According to PBEsol, a perovskite (BaTiO₃)_8 cell with Ti occupying 1 of the Ba positions and 1 more left vacant (lowest-energy configuration found, zero stress) (remark: not checked against measurements) has an energy relative to 0.75 perovskite BaTiO3 + 0.375 rutile TiO2 of 327.1 meV per formula unit.